First-principles data

Calculations on a Pt_i center in hexagonal gallium mononitride (charge +1, spin 1/2, about C1 symmetry, nucleus: Ga with 4 N at 1.90 to 1.95 Å, 3.63 Å from the atom with the most spin) with HSE06 yield a quadrupole coupling eQVzz/h of ⁶⁹Ga of -8.27 MHz, a field-gradient asymmetry η of 0.08, a net spin on the atom (in its Voronoi cell) of 0.002 electrons, a net s spin on the atom (in its PAW sphere) of -0.001 electrons, a net p spin on the atom (in its PAW sphere) of -0.003 electrons and a net d spin on the atom (in its PAW sphere) of 0.004 electrons.
Calculations on an Ag_Ga center in beta-gallium sesquioxide in C2/m (charge -1, spin 1/2, on the Ga site with 6 O at a mean 2.00 Å, about C1 symmetry, nucleus: Ga with 6 O at 1.90 to 2.09 Å, 3.08 Å from the atom with the most spin) with r²SCAN on HSE06 geometries yield a quadrupole coupling eQVzz/h of ⁶⁹Ga of 7.66 MHz and a net spin on the atom (in its Voronoi cell) of -0.001 electrons.